{"compound": "the reaction Al(CH3)2F* → Al(CH3)F* + CH3* on Al-terminated RuAl(100)", "method": "rev-vdW-DF2", "remark": "this method missed its lab check; the saddle has no imaginary mode on a rigid slab", "forward activation barrier from the adsorbed reactant [eV]": 0.70, "apparent activation barrier, referenced to the gas-phase reactant [eV]": -1.21}
{"compound": "gas-phase negative ion formation via e⁻ + IrF4 → IrF3 + F⁻", "method": "CCSD(T)//ωB97X-D3(BJ)", "remark": "not checked against measurements", "0 K thermochemical limit for the reaction [eV]": 0.46}
{"compound": "amorphous indium gallium zinc oxide with an atomic ratio of In:Ga:Zn = 4:1:1", "system": "In atom (with a share of the trapped electrons; neighbours O at 2.14, 2.15, 2.20 and 2.22 Å; nearest metal In at 3.02 Å; 1.61 Å from the defect) at an O vacancy (charge 0; the missing O was bonded to 4 In; nearest metals In at 1.6 Å, In at 2.0 Å, In at 2.2 Å, In at 2.6 Å and Ga at 3.7 Å)", "method": "r²SCAN", "remark": "a learned potential made the glass; it may ionize in a larger cell", "increase in s-electron count within the atomic sphere relative to the same atom without the defect": 0.11}
{"compound": "amorphous In-Zn oxide (In:Zn = 1:3)", "system": "Zn atom (bonded to 4 O; 2.69 Å from the defect) (the lower in coupling of 2 such) at an O vacancy holding one H (charge +1; as H on metal; the missing O was bonded to 2 In and 1 Zn; nearest metals Zn at 1.8 Å, In at 2.1 Å, Zn at 2.7 Å, In at 2.7 Å and Zn at 2.9 Å)", "method": "r²SCAN", "remark": "such values missed their lab check; a learned potential made the glass; includes a lasting rearrangement of the glass", "⁶⁷Zn NMR quadrupolar coupling parameter C_Q [MHz]": -23.9, "quadrupolar asymmetry": 0.82}
{"compound": "CO adsorbed at the bare TiN(111) surface terminated by Ti atoms", "system": "1.08 intact molecules per nm²", "method": "r2SCAN+rVV10", "remark": "the slab's magnetism is unchecked; the slab's magnetism is probably much exaggerated", "net Bader charge of the adsorbate [e]": -1.70, "ΔΦ [eV]": 0.05, "absolute Hirshfeld spin moment of the adsorbate [μ_B]": 0.01}
{"compound": "RhAl", "space_group": "Pm-3m", "system": "F(i) migration", "method": "r²SCAN", "remark": "not checked against measurements", "classical energy barrier to three-dimensional migration (no ZPE) [eV]": 0.63, "Em (3D diffusion, with ZPE) [eV]": 0.62}
{"compound": "Ir(111)-(2×2)-O (θ = 1/4, fcc sites)", "system": "C atom (in CH3; bonded to 3 H, and to Ir of the surface) of reacted ZnMe2 (split into CH3Zn (on Ir) and CH3 (on Ir)), adsorbed at a surface density of 0.98 × 10¹⁴ per cm²", "method": "r2SCAN on r2SCAN+rVV10 geometries", "remark": "other products may be lower", "Bader effective charge of carbon in the ground state [e]": -0.18, "net Bader charge of the core-ionized carbon atom, core-hole charge included [e]": -1.10, "extra electrons in the adsorbate's Bader volumes with the core hole relative to the ground state (overestimate of charge transfer)": 0.72}
{"compound": "Cl substituting for Co at the coincidence interface of Si-terminated CoSi2(111) with Ta-terminated WC-type TaN(0001)", "system": "areal solute density 1/0.86 nm⁻², commensurate 7:12 surface cells, θ = 10.9°, ε(TaN) = -2.2%, -2.2%", "method": "RPBE", "remark": "not checked against measurements; an idealized interface, with no sites tried inside the TaN; the solute relaxes over 1 Å off that site", "E_seg,min (from a substitutional site in bulk CoSi2, negative if bound) [eV]": -0.56}
{"compound": "Ta", "space_group": "Im-3m", "system": "interstitial F, under 1 bar of F2, if no compound forms", "method": "RPBE on rescaled r2SCAN geometries", "remark": "not checked against measurements; beyond the dilute limit, so only a formal value", "log10 of the fluorine solubility (atoms per host atom) at 100 °C": 9.5, "log10 of the fluorine solubility (atoms per host atom) at 400 °C": 3.7, "log10 of the fluorine solubility (atoms per host atom) at 800 °C": 1.1}
{"compound": "the gas-phase reaction Sc(allyl)3 → Sc(allyl)2 + allyl", "method": "PBE0-D3(BJ)", "shortest Sc-C distance to the leaving ligand in the reactant [Å]": 2.397, "upper end of the range of Sc–C distances to the leaving ligand in the optimized reactant structure [Å]": 2.443, "cumulative Wiberg-Mayer bond order of the leaving ligand to the remaining fragment": 0.85, "net charge on the dissociating ligand in the undissociated reactant from Bader analysis [e]": -0.61, "electronic bond dissociation energy without fragment relaxation [kJ/mol]": 345}
{"compound": "the gas-phase dissociation MeCp⁻ → C5H4⁻ (SMILES [C]1C=CC=C1) + CH3", "system": "parent molecule: methylcyclopentadienyl radical", "method": "ωB97M-V//ωB97X-D3(BJ)", "remark": "not checked against measurements", "dissociation energy at 0 K [eV]": 4.43}
{"compound": "H atom at an interstitial site inside a suspended 2H-MoS2 monolayer", "method": "rev-vdW-DF2", "remark": "depends on the cell's size; the same atoms are lower as another defect; such values missed their lab check", "(−1/0) defect level above the top of the valence band [eV]": 1.99, "(−1/0) defect level below the bottom of the conduction band [eV]": -0.26, "ε(0/-1) vs. vacuum [eV]": -4.17}